Computed values

TiI adsorbed on the Si-terminated C54 TiSi2(111) surface was studied in rev-vdW-DF2, where its shortest bond from adsorbate Ti to surface Si equals 2.57 Å, its shortest bond from adsorbate Ti to surface Ti equals 2.69 Å and its Ti-I bond length within the adsorbate equals 2.58 Å.
RuO4 adsorbed on a full inhibitor layer of ethanol (bound by EtOH → C2H5O* + ½ H2; 4.7 per nm²), less one molecule per cell, on clean copper (111) surface (1.48 nm² cell, gas at 10 Pa) was studied in transition-state theory on rev-vdW-DF2//r²SCAN+rVV10 (remark: not checked against measurements; the inhibitors move aside, over an unknown barrier; with estimated vibrations), where its log10 of the equilibrium fractional coverage by the intact molecule, ignoring reactions (250 °C) equals 0.0.